DFT results

PbGe4O9 (C2), In substituting for Ge (site 3 of 3), 1 in 8 by r²SCAN+rVV10 => net μ_spin per cell 1 μB, maximum site-projected spin moment 0.145 μB
RuLi₃O₄ (No. 13), Cl_O (next to 5 Li and 1 Ru), substitution level 1/16 by r²SCAN+D3(BJ) => net μ_spin per cell 1 μB, maximum site-projected spin moment 1.652 μB
germanium carbide (No. 10), V_C⁰ (site 2 of 2), 32 atoms per supercell by r²SCAN+D3(BJ) (remark: doubtful) => net μ_spin per cell 0.074 μB
Cu₃BaO₄ (No. 65), In_Cu (site 2 of 2), substitution level 1/12 by r²SCAN+D4 (remark: doubtful: the moment doesn't fit the electron count, so bands are partly filled on this k-mesh) => net μ_spin per cell 3.732 μB, maximum site-projected spin moment 0.554 μB